Al₄GaN₂As₃ (R3m) | DFT (LDA) | average volume per atom 17.1 Å³/atom
Ta₂ZrSi₂ (P4/mbm) | WC | density of states within about 0.2 eV of the Fermi energy 0.249 states/eV per atom
Ga₂InP₃ (P3m1), +0.8% biaxial strain in the (0001) plane | PBEsol on HSE06 bands+SOC | isotropic average of the electron mobility at room temperature 2324 cm2/V·s | directionally averaged electron mobility in the plane of the applied strain at room temperature 2515 cm2/V·s | mobility of electrons along the normal to the strained plane at room temperature 1942 cm2/V·s | hole mobility at room temperature averaged over x, y and z 193.8 cm2/V·s | mean in-plane hole mobility at room temperature (plane of strain) 253.0 cm2/V·s | hole mobility μh normal to the plane of strain at room temperature 75.20 cm2/V·s
Zn₂NiSi (I4/mmm) | DFT-PBEsol | enthalpy of formation -0.10 eV atom⁻¹
α-B₆O, at 4 GPa | DFT (r2SCAN) (remark: without LO-TO splitting) | highest-frequency Γ mode without LO–TO splitting 1183 cm-1
L21 InPd₂Y | DFT (r2SCAN) | cell length a 6.751 Å | volumetric mass density 8.993 g/cc | mean NN distance 2.923 Å
Si2STe3 (Cm) | r²SCAN+D3(BJ) | harmonic average of the effective mass of holes over crystal directions 1.363 m_0 | Γ-point frequency of the computational cell's topmost phonon branch 522.0 cm-1
Rh₄TiHf₃P₄ (P-43m) | PET-OMat-S (machine-learned potential) | enthalpy of formation -0.97 eV atom⁻¹